Calculated properties

## the gas-phase dissociation C5Me5⁻ → C10H14 (SMILES C=C1C(C)=C(C)C(C)=C1C) + H⁻, parent molecule: pentamethylcyclopentadienyl radical
ωB97M-V//ωB97X-D3(BJ) results
remark: not checked against measurements
energy of dissociation at 0 K: 2.72 eV

## the gas-phase dissociation W(CF3)Cl5⁻ → WCl5⁻ + CF3
ωB97M-V//ωB97X-D3(BJ) results
remark: not checked against measurements; far from the other functionals
energy of dissociation at 0 K: 1.71 eV

## gas-phase dissociation AlMe(OH)⁺ → AlMe + OH⁺
ωB97M-V//ωB97X-D3(BJ) results
remark: not checked against measurements
energy of dissociation at 0 K: 10.35 eV

## the gas-phase dissociation Mo(allyl)(CO)⁻ → Mo(CO)⁻ + allyl
ωB97M-V//ωB97X-D3(BJ) results
remark: not checked against measurements; a ground state's spin is unsure; spin-contaminated
energy of dissociation at 0 K: 2.87 eV

## loss of Br⁺ from gas-phase TeBr4⁺ leaving neutral TeBr3
ωB97M-V//ωB97X-D3(BJ) results
remark: not checked against measurements
energy of dissociation at 0 K: 4.21 eV

## the gas-phase dissociation SiMe2(OMe)2⁺ → SiMe2(OMe) + OCH3⁺ (rearranged)
ωB97M-V//ωB97X-D3(BJ) results
remark: not checked against measurements
energy of dissociation at 0 K: 3.12 eV

## gas-phase dissociation Ni(CO)2(PMe3)⁺ → Ni(CO)2⁺ + PMe3
ωB97M-V//ωB97X-D3(BJ) results
remark: not checked against measurements; far from the other functionals; the double hybrid and the other functionals disagree
energy of dissociation at 0 K: 2.28 eV

## gas-phase dissociation As(iPr)Cl2⁻ → AsCl2⁻ + iPr
ωB97M-V//ωB97X-D3(BJ) results
remark: not checked against measurements; a ground state's spin is unsure
energy of dissociation at 0 K: 2.15 eV

## gas-phase dissociation GaH(OtBu)⁺ → GaH + OtBu⁺ (rearranged)
ωB97M-V//ωB97X-D3(BJ) results
remark: not checked against measurements
energy of dissociation at 0 K: 1.47 eV

## reaction PO2H⁺(g) → P(O)H⁺(g) + O(g)
ωB97M-V//ωB97X-D3(BJ) results
remark: not checked against measurements
energy of dissociation at 0 K: 3.71 eV

## the gas-phase dissociation SnMe3F⁻ → SnMe3⁻ + F
ωB97M-V//ωB97X-D3(BJ) results
remark: not checked against measurements; the ion is at best metastable; a dipole-bound anion wouldn't show in this basis
energy of dissociation at 0 K: 3.57 eV

## the gas-phase dissociation AlHF2⁺ → AlF2⁺ + H
ωB97M-V//ωB97X-D3(BJ) results
remark: not checked against measurements
energy of dissociation at 0 K: 0.32 eV

## gas-phase dissociation PhCF3⁺ → Ph⁺ + CF3, parent molecule: trifluoromethylbenzene
ωB97M-V//ωB97X-D3(BJ) results
remark: not checked against measurements
energy of dissociation at 0 K: 3.36 eV

## gas-phase dissociation TiCpCl2⁻ → TiCpCl⁻ + Cl
ωB97M-V//ωB97X-D3(BJ) results
remark: not checked against measurements; a ground state's spin is unsure
energy of dissociation at 0 K: 5.45 eV

## gas-phase dissociation GaMe2(NEtMe)⁺ → GaMe2⁺ + NEtMe
ωB97M-V//ωB97X-D3(BJ) results
remark: not checked against measurements
energy of dissociation at 0 K: 1.92 eV

## gas-phase reaction RhH(OAc)2⁻ → RhH(OAc)⁻ + OAc
ωB97M-V//ωB97X-D3(BJ) results
remark: not checked against measurements
energy of dissociation at 0 K: 4.00 eV

## gas-phase dissociation Rh(thd)⁻ → Rh + thd⁻, thd: 2,2,6,6-tetramethyl-3,5-heptanedionato
ωB97M-V//ωB97X-D3(BJ) results
remark: not checked against measurements; a ground state's spin is unsure; spin-contaminated; an atom's spin-orbit lowering may be too small
energy of dissociation at 0 K: 1.35 eV

## gas-phase dissociation SnF4(NHMe2)⁻ → SnF3(NHMe2)⁻ (as loosely held pieces) + F
ωB97M-V//ωB97X-D3(BJ) results
remark: not checked against measurements
energy of dissociation at 0 K: 2.88 eV

## the gas-phase dissociation YO(OH)⁻ → Y(OH) + O⁻
ωB97M-V//ωB97X-D3(BJ) results
remark: not checked against measurements
energy of dissociation at 0 K: 5.45 eV

## gas-phase dissociation SiMe2(NHtBu)⁻ → SiMe2 + NHtBu⁻
ωB97M-V//ωB97X-D3(BJ) results
remark: not checked against measurements
energy of dissociation at 0 K: 3.25 eV

## gas-phase dissociation Ta(OEt)⁻ → Ta + OEt⁻
ωB97M-V//ωB97X-D3(BJ) results
remark: not checked against measurements; includes a large, rough spin-orbit shift; an atom's spin-orbit lowering may be too small
energy of dissociation at 0 K: 2.95 eV

## the gas-phase dissociation CF3OCHF2⁺ → CF3OCF2 + H⁺, parent molecule: difluoromethyl trifluoromethyl ether
ωB97M-V//ωB97X-D3(BJ) results
remark: not checked against measurements; the ion is at best metastable
energy of dissociation at 0 K: 5.34 eV

## gas-phase dissociation CoMe2⁻ → CoMe + CH3⁻
ωB97M-V//ωB97X-D3(BJ) results
remark: not checked against measurements
energy of dissociation at 0 K: 3.45 eV

## the gas-phase dissociation Ir(OH)3⁻ → Ir(OH)2⁻ + OH
ωB97M-V//ωB97X-D3(BJ) results
remark: not checked against measurements
energy of dissociation at 0 K: 2.70 eV

## the gas-phase dissociation PHCl2⁺ → PHCl + Cl⁺
ωB97M-V//ωB97X-D3(BJ) results
remark: not checked against measurements
energy of dissociation at 0 K: 6.73 eV

## gas-phase dissociation GaMe(OSiMe3)⁺ → GaMe + OSiMe3⁺ (rearranged)
ωB97M-V//ωB97X-D3(BJ) results
remark: not checked against measurements
energy of dissociation at 0 K: 2.67 eV

## gas-phase dissociation Co(CO)(NO)(NCMe)⁺ → Co(CO)(NO)⁺ + MeCN, NCMe: acetonitrile
ωB97M-V//ωB97X-D3(BJ) results
remark: not checked against measurements; spin-contaminated
energy of dissociation at 0 K: 2.05 eV

## unimolecular decomposition AsHI⁻ → H⁻ + AsI in vacuum
ωB97M-V//ωB97X-D3(BJ) results
remark: not checked against measurements
energy of dissociation at 0 K: 3.72 eV

## gas-phase dissociation CF2=CFCH=CH2⁻ → CH2CCFCF2 + H⁻, parent molecule: 1,1,2-trifluoro-1,3-butadiene
ωB97M-V//ωB97X-D3(BJ) results
remark: not checked against measurements
energy of dissociation at 0 K: 3.71 eV

## unimolecular decomposition ZrHF3⁻ → F⁻ + ZrHF2 in vacuum
ωB97M-V//ωB97X-D3(BJ) results
remark: not checked against measurements
energy of dissociation at 0 K: 4.03 eV

## gas-phase dissociation InMe(OH)2⁻ → In(OH)2⁻ + CH3
ωB97M-V//ωB97X-D3(BJ) results
remark: not checked against measurements
energy of dissociation at 0 K: 1.05 eV

## gas-phase dissociation In(OiPr)2⁺ → In(OiPr)⁺ + OiPr
ωB97M-V//ωB97X-D3(BJ) results
remark: not checked against measurements; the ion is at best metastable
energy of dissociation at 0 K: 2.53 eV